First-principles data

- amorphous InGaZnO4 (cooled at 3 K/ps), O atom (bonded to 2 In and 1 Ga; 3.33 Å from the defect) at interstitial H (charge +1; as a hydroxyl; nearest metals Zn at 2.4 Å, Zn at 2.5 Å, In at 2.6 Å, In at 2.8 Å and Ga at 3.3 Å): HSE06 on r2SCAN geometries (remark: such values missed their lab check; a learned potential made the glass) ¹⁷O quadrupole coupling constant (C_Q) 5.78 MHz